α-cristobalite SiO2(101) with 4.9 single silanols per nm², band of the umbrella of CH3 bonded to Si (3 modes per cell) at the reacting site before the step O-SiMe3* + SiCl4 → O-SiCl3* + SiMe3Cl (earlier: SiMe3(NMe2) binds at O-H and loses NMe2 as HNMe2), 1.6 nm² cell by HSE06-D3(BJ) (remark: such values missed their lab check in r2SCAN+rVV10) -> intensity-weighted mean harmonic frequency 1278 1/cm
clean Mo(110), band of the skeletal bend at N bonded to two C and two Mo (mixed with the antisymmetric Mo-N stretch of N bonded to two C and two Mo; the lower in wavenumber of 2 such; one mode per cell) at the reacting site after the step SiMe3(NMe2) → SiMe3* + NMe2*, 1.1 nm² cell by DFT (PBEsol) (remark: such values missed their lab check in r2SCAN+rVV10; the product may have lower forms) -> vibrational frequency in the harmonic approximation 377 1/cm
hydroxylated α-Al2O3(1-102) surface with 4.1 terminal and 4.1 bridging OH groups per nm², band of the O-H stretch of OH bonded to Al (one mode per cell) at the reacting site before the step O-H* + SiMe3(NMe2) → O-SiMe3* + HNMe2, 1.2 nm² cell by DFT (PBEsol) (remark: such values missed their lab check in r2SCAN+rVV10) -> vibrational frequency in the harmonic approximation 3757 1/cm
β-Si3N4(0001) with NH2 and NH coverages of 6.0 and 6.0 nm⁻², band of the bend of CH bonded to two C and Ru (mixed with the C-C stretch of CH2 bonded to two C; the 7th highest in wavenumber of 7 such; 3 modes per cell) at the reacting site after the step Ru(chd)(CO)3 → Ru(chd)(CO)2* + CO (chd = 1,3-cyclohexadiene), 1.5 nm² cell by DFT (PBEsol) (remark: such values missed their lab check in r2SCAN+rVV10; the product may have lower forms) -> intensity-weighted mean harmonic frequency 836 1/cm
hydroxylated monoclinic HfO2(-111) slab carrying 2.3 bridging and 2.3 terminal OH groups per square nanometer, band of the bend of OH bonded to Hf and Ru (the higher in wavenumber of 2 such; one mode per cell) at the reacting site after the step O-H* + Ru(EtCp)(dmpd) → O-Ru(EtCp)* + Hdmpd (dmpd = 2,4-dimethylpentadienyl), 1.3 nm² cell by r2SCAN+rVV10 (remark: such values missed their lab check in r2SCAN+rVV10; the product may have lower forms) -> vibrational frequency in the harmonic approximation 807 1/cm
bare W(110), band of the C-O stretch of O bonded to C and W (mixed with the umbrella of CH3 bonded to C; the lower in wavenumber of 2 such; 2 modes per cell) at the reacting site after the step Ru(dmbd)(CO)3 → Ru(dmbd)(CO)2* + CO* (dmbd = 2,3-dimethylbutadiene), 1.1 nm² cell by r2SCAN+rVV10 (remark: such values missed their lab check in r2SCAN+rVV10; the product may have lower forms) -> intensity-weighted mean harmonic frequency 1383 1/cm, harmonic wavenumber after deuteration (H → D) 1342 1/cm
amorphous InGaZnO4 surface model (OH coverage = 6.9 nm⁻²), band of the rock of CH3 bonded to Ga (the higher in wavenumber of 2 such; 2 modes per cell) at the reacting site before the step O-GaMe2* + H2O → O-GaMe(OH)* + CH4 (earlier: GaMe3 binds at O-H and loses Me as CH4), 1.2 nm² cell by r2SCAN+rVV10 (remark: such values missed their lab check in r2SCAN+rVV10; one small patch, and a learned potential made the glass) -> intensity-weighted mean harmonic frequency 758 1/cm, harmonic wavenumber after deuteration (H → D) 601 1/cm
clean Ru(0001), gain peak (mostly the rock of CH3 bonded to N; the highest in wavenumber of 3 such) in the infrared difference spectrum (after less before, reacting groups only, field normal to the surface, 20 cm-1 line width) of the step Hf(NMe2)4 → Hf(NMe2)3* + NMe2*, 1.0 nm² cell by r2SCAN+rVV10 (remark: such values missed their lab check in r2SCAN+rVV10; the product may have lower forms) -> vibrational frequency in the harmonic approximation 1269 1/cm
clean p(2×2)-reconstructed Ge(100) surface with asymmetric dimers, band of the skeletal bend at Ge bonded to three Ge and N (mixed with the motion of the slab's own bonds; skeletal bend at N bonded to two C and Ge; one mode per cell) at the reacting site after the step Hf(NMe2)4 → Hf(NMe2)3* + NMe2*, 1.3 nm² cell by r2SCAN+rVV10 (remark: the product may have lower forms) -> vibrational frequency in the harmonic approximation 305 1/cm, harmonic wavenumber after deuteration (H → D) 284 1/cm
clean (2 × 1) Si(001) surface, band of the Si-Ge stretch of GeH3 bonded to Si (mixed with the motion of the slab's own bonds; one mode per cell) at the reacting site after the step GeH4(g) → GeH3* + H* (at the two atoms of one dimer (bare Si and bare Si)), 2.4 nm² cell by r2SCAN+rVV10 (remark: the product may have lower forms) -> vibrational frequency in the harmonic approximation 417 1/cm, harmonic wavenumber after deuteration (H → D) 395 1/cm
Cu2O (space group Pn-3m), vacancy of Cu next to interstitial H, charge 0, C3v symmetry, local vibrational mode: the 5th highest of 5, mostly of atoms other than the defect's H, in a phonon gap by r2SCAN meta-GGA (remark: its lab check passed, but had no case like this; may depend on the cell's size and k-points) -> vibrational frequency in the harmonic approximation 453 1/cm, harmonic wavenumber with deuterium substituted for the hydrogen atom of the defect 446 1/cm
zinc-blende SiGe, B–Sb complex (B_Si–Sb_Si), an ordered alloy, charge 0, Cs symmetry, local vibrational mode: the 3rd highest of 3 by PBEsol at r2SCAN's lattice -> ω_harm (64-site cell, 1 k-point) 524 1/cm
HfZrO4 (space group Pc), Si on Hf's site next to interstitial O, polar orthorhombic phase, Hf and Zr in alternate (001) planes, charge +2, at a 4-fold site of O, C1 symmetry, local vibrational mode: the highest of 5, mainly a stretch of O-O by PBEsol at r2SCAN's lattice (remark: its lab check passed, but had no case like this) -> vibrational frequency in the harmonic approximation 927 1/cm
hexagonal lanthanum oxide, Si–H complex (Si_La–H_i), charge -2, C1 symmetry, local vibrational mode: the 3rd highest of 5 by RPBE at r2SCAN's lattice (remark: the structure may be metastable in r2SCAN) -> vibrational frequency in the harmonic approximation 784 1/cm
hydroxyl-covered wurtzite-type ZnO(0001) with 5.6 bridged OH groups per nm², band of the torsion of OH bonded to Zn (one mode per cell) at the reacting site after the step O-H* + HfCl4 → O-HfCl3* + HCl, 1.1 nm² cell by rev-vdW-DF2 (remark: such values missed their lab check in r2SCAN+rVV10; the slab has an unscreened polarization field; the product may have lower forms; less sure, as it couples to atoms that were held) -> vibrational frequency in the harmonic approximation 333 1/cm
wurtzite GaN (space group P63mc), Be on Ga's site next to Si on Ga's site, charge 0, Cs symmetry, local vibrational mode: the 7th highest of 9, shared by the defect's Si and Be, in a phonon gap by r2SCAN meta-GGA (remark: its lab check passed, but had no case like this) -> vibrational frequency in the harmonic approximation 415 1/cm, harmonic LVM frequency ω with ³⁰Si instead of ²⁸Si as the defect Si atom 412 1/cm